When tantalum at the hafnium position complexed with nitrogen at the oxygen position in ferroelectric orthorhombic HfO$_{2}$ (charge +1, spin 1/2, on the O site with 3 Hf at a mean 2.10 Å, about C1 symmetry, nucleus: O with 3 Hf at 2.03 to 2.15 Å, 2.84 Å from the atom with the most spin) is calculated with PBEsol on HSE06 geometries (remark: the electron may be partly the host's own), the a$_{iso}$(¹⁷O) is -6.12 MHz, the anisotropic ¹⁷O hyperfine coupling constant b (A∥ = a + 2b) is -3.74 MHz, the ¹⁷O quadrupolar coupling constant C$_{Q}$ is 1.77 MHz and the net spin within the atom's Voronoi cell is 0.022 electrons.
We ran PBEsol on HSE06 geometries on a missing aluminum atom complexed with zinc at the aluminum position in α-Al$_{2}$O$_{3}$ (charge -2, spin 1, about C1 symmetry, nucleus: O with 4 Al at 1.85 to 2.08 Å, 2.29 Å from the atom with the most spin) and found that its a$_{iso}$(¹⁷O) is -11.7 MHz, its anisotropic ¹⁷O hyperfine coupling constant b (A∥ = a + 2b) is -10.9 MHz, its ¹⁷O quadrupolar coupling constant C$_{Q}$ is 3.08 MHz and its net spin within the atom's Voronoi cell is 0.133 electrons.